Calculated properties

| compound | case | functional | remark | magnetic moment of the Co solute [Bohr magnetons] |
|---|---|---|---|---|
| cobalt at a Σ7 (321)[-111] symmetrical tilt grain boundary in face-centered cubic copper | substitutional solute on the Cu site, 1.05 atoms nm⁻² | DFT-LDA | the solute's site lies off the boundary plane | 1.13 |